surface-hydroxylated (0001) α-Al₂O₃ (areal density of bridging OH = 15.3 nm⁻²), C atom (in C9H24N3Zr; bonded to 3 H and N; one of 3 alike) of the adsorbed product of the step O-H* + Zr(NEtMe)4 → O-Zr(NEtMe)3* + HNEtMe, adsorbed at an areal density of 0.73/nm²; r2SCAN ΔSCF on r2SCAN+rVV10 geometries (remark: its lab check passed, but had no case like this; the product may have lower forms); core-level C 1s binding energy (from the vacuum level of the adsorbate-free surface, calibrated to one measured line): 289.35 eV
OH-terminated α-cristobalite SiO₂(101) bearing 4.9 single Si–OH groups per square nanometer, C atom (in a molecule with no bond to the surface; bonded to 3 H and N; one of 4 alike) of intact adsorbed Zr(NEtMe)4, adsorbed at an areal density of 0.61/nm²; HSE06 ΔSCF on r2SCAN+rVV10 geometries (remark: its lab check passed, but had no case like this; at best metastable, as a reacted form is lower); core-level C 1s binding energy (from the vacuum level of the adsorbate-free surface, calibrated to one measured line): 290.88 eV
bare β-Si3N4(0001), C atom (bonded to 3 H and N; C-N 1.49 Å; one of 6 alike) of intact adsorbed Ti(NMe2)4, coverage 0.67 per nm²; r2SCAN ΔSCF on r2SCAN+rVV10 geometries (remark: its lab check passed, but had no case like this; the surface is metastable, as it has a lower form; at best metastable, as a reacted form is lower); core-level C 1s binding energy (from the vacuum level of the adsorbate-free surface, calibrated to one measured line): 291.33 eV
Ir(111) with one fcc-bound O atom per four top-layer Ir atoms (2×2 periodicity), C atom (bonded to O and 3 C) of intact adsorbed tBuOH, adsorbed at an areal density of 0.98/nm²; r2SCAN ΔSCF on r2SCAN+rVV10 geometries (remark: its lab check passed, but had no case like this); core-level C 1s binding energy (from the Fermi level, calibrated to one measured line): 286.26 eV
bare monoclinic-phase HfO₂ (1̄11) substrate, C atom (in C6H4N3; bonded to N and 2 C; one of 2 alike) of reacted benzotriazole (split into C6H4N3 (on Hf) and H (on O)), adsorbed at an areal density of 0.76/nm²; r2SCAN ΔSCF on r2SCAN+rVV10 geometries (remark: its lab check passed, but had no case like this; other products may be lower); core-level C 1s binding energy (from the vacuum level of the adsorbate-free surface, calibrated to one measured line): 290.25 eV
(0001) surface of ruthenium with every fcc hollow occupied by one hydrogen atom, C atom (in C8H23N2Si; bonded to 2 H, N and C; C-N 1.46 Å, C-C 1.52 Å; one of 2 alike) of reacted SiH2(NEt2)2 (turned into C8H23N2Si (with H from the slab, on Ru)), adsorbed at an areal density of 0.63/nm²; RPBE ΔSCF on r2SCAN+rVV10 geometries (remark: its lab check passed, but had no case like this; other products may be lower; the hole is probably overscreened in this small cell); core-level C 1s binding energy (from the Fermi level, calibrated to one measured line): 285.94 eV
Si(100)-2×1 surface saturated with H–Si–Si–OH dimers, all oriented the same way within a row, C atom (in C16H41HfN4; bonded to 3 H and C; one of 8 alike) of reacted Hf(NEt2)4 (turned into C16H41HfN4 (with H from the slab, on O)), adsorbed at an areal density of 0.42/nm²; PBEsol ΔSCF on r2SCAN+rVV10 geometries (remark: its lab check passed, but had no case like this; the surface is metastable, as it has a lower form; other products may be lower); core-level C 1s binding energy (from the vacuum level of the adsorbate-free surface, calibrated to one measured line): 289.58 eV
hydroxylated monoclinic ZrO2(-111), with 4.5 bridging OH per nm², C atom (bonded to H and 2 C, and to Zr of the surface) of intact adsorbed MgCp2, coverage 0.75 per nm²; PBEsol ΔSCF on r2SCAN+rVV10 geometries (remark: its lab check passed, but had no case like this; partly dissociated, with a bond stretched by over 18%; a bond of the surface opens); core-level C 1s binding energy (from the vacuum level of the adsorbate-free surface, calibrated to one measured line): 288.14 eV
hydroxylated anatase TiO2(001), with 4.7 terminal OH per nm², C atom (in CHO2; bonded to H and 2 O) of the adsorbed product of the step OH* + HCOOH → O2CH* + H2O, coverage 0.78 per nm²; r2SCAN ΔSCF on r2SCAN+rVV10 geometries (remark: the real surface's full reconstruction is left out; the product may have lower forms; less sure, as electrons probably drifted into a level that the hole pulls down); core-level C 1s binding energy (from the vacuum level of the adsorbate-free surface, calibrated to one measured line): 294.70 eV
Si₀.₅Ge₀.₅(100)-p(2×2) (clean, asymmetric-dimer model), C atom (bonded to 3 H and Si; one of 3 alike) of intact adsorbed SiHMe3, adsorbed at an areal density of 0.82/nm²; r2SCAN ΔSCF on r2SCAN+rVV10 geometries (remark: its lab check passed, but had no case like this; one random arrangement of the alloy); core-level C 1s binding energy (from the vacuum level of the adsorbate-free surface, calibrated to one measured line): 289.45 eV
clean (111) surface of copper, C atom (in C5O5W; bonded to O and W, and to Cu of the surface; one of 2 alike) of the adsorbed product of the step W(CO)6 → W(CO)5* + CO*, adsorbed at an areal density of 1.14/nm²; PBEsol ΔSCF on r2SCAN+rVV10 geometries (remark: its lab check passed, but had no case like this; the product may have lower forms); core-level C 1s binding energy (from the Fermi level, calibrated to one measured line): 286.02 eV
clean (110) surface of molybdenum, C atom (bonded to H and 2 C, and to Mo of the surface; C-C 1.44 to 1.47 Å, C-surface Mo 2.17 Å; one of 3 alike) of intact adsorbed NiCp2, adsorbed at an areal density of 0.89/nm²; RPBE ΔSCF on r2SCAN+rVV10 geometries (remark: its lab check passed, but had no case like this; partly dissociated, with a bond stretched by over 18%; at best metastable, as a reacted form is lower); core-level C 1s binding energy (from the Fermi level, calibrated to one measured line): 283.94 eV